Ti2Te2P [R-3m], two-dimensional crystal, 3-layer | r²SCAN+rVV10 | density of states within about 0.2 eV of the Fermi energy: 0.399 states/eV per atom
NiTiGeSi(100) surface [Pmn2_1], thickness t = 7.7 Å | BLYP | density of states within about 0.2 eV of the Fermi energy: 0.564 states/eV per atom
Cu [Fm-3m], (111) surface, 16.8 Å film | revPBE | density of states within about 0.2 eV of the Fermi energy: 0.322 states/eV per atom
TaZrN2(10-10) surface [P-3m1], thickness t = 7.8 Å | DFT-PBEsol | density of states within about 0.2 eV of the Fermi energy: 0.510 states/eV per atom
NbSiAs [P4/nmm], (100) surface, 5.3 Å film | DFT-PBE | density of states within about 0.2 eV of the Fermi energy: 0.869 states/eV per atom
AgAl3(111) surface [Pm-3m], thickness t = 7.0 Å | revPBE | density of states within about 0.2 eV of the Fermi energy: 0.371 states/eV per atom
Sm [P63/mmc], (0001) surface, 6.1 Å film | DFT-PBE | density of states within about 0.2 eV of the Fermi energy: 7.411 states/eV per atom | spin polarization around the Fermi energy: 84.30 % | highest spin moment of any atom: 5.719 Bohr magnetons
Co2B (dicobalt boride) [I4/mcm], (101) slab, thickness t = 6.5 Å | DFT-PBE | density of states within about 0.2 eV of the Fermi energy: 1.212 states/eV per atom | spin polarization around the Fermi energy: -59.19 % | highest spin moment of any atom: 1.331 Bohr magnetons
Ni2FeMn(100) surface [I-4m2], thickness t = 5.3 Å | DFT-PBE (remark: doubtful) | density of states within about 0.2 eV of the Fermi energy: 1.002 states/eV per atom
ordered NbW0.5Mo0.5(010) surface [Cmmm], thickness t = 6.8 Å | DFT-PBEsol | density of states within about 0.2 eV of the Fermi energy: 1.071 states/eV per atom
Ta2Mo3 [Fmmm] | LDA (VWN) | density of states within about 0.2 eV of the Fermi energy: 0.574 states/eV per atom
InTe [Fm-3m], (001) surface, 15.7 Å film | DFT-PBE | density of states within about 0.2 eV of the Fermi energy: 0.475 states/eV per atom